Calculated properties

compound	space group	case	method	surface energy [J/m²]
B33 PdZr	-	(001) face, top layer PdZr, then PdZr	r²SCAN	1.84
BiNbO4	Pnna	(010) surface, ending in half a plane of Bi over O	r²SCAN	0.69
Sr5Ge3	I4/mcm	(112) face, top layer a half layer of Sr, then Sr	r²SCAN	0.62
niobium disulfide (NbS2)	R-3m	(0001) face, top layer S, then Nb	r²SCAN+rVV10	0.19
beta-TeO2	Pbca	(100) surface, ending in half a plane of Te over half a plane of O, half a plane of O, half a plane of O, half a plane of O, half a plane of Te and Te	r²SCAN+rVV10	0.55
C15 Ir2Ho	-	(100) face, top layer a half layer of Ho, then 2 Ir	r²SCAN	2.15
Pd2BaP4	I4/mmm	(110) face, top layer a half layer of Ba, then 2 P	r²SCAN	0.63
BaN3Cl	P2_1/m	(011) face, top layer 3 N, then Cl	r²SCAN	0.30
WTi	P2_1/m	(10-1) face, top layer Ti2W, then TiW2	r²SCAN	2.62
C3H6KO7P	P2_12_12_1	(101) face, top layer H (out of KH), then H (out of HC), HO2 (out of KHO3), KO (out of KHO3), O, C (out of HC), P, C, H, K (out of KH) and H	r²SCAN+rVV10	0.35
Rh6La2B	Fm-3m	(100) face, top layer a half layer of La2Rh2, then Rh4B	r²SCAN	1.89
ZnBa2Si2O7	C2/c	(010) face, top layer 2 Ba, then 2 O	r²SCAN	0.84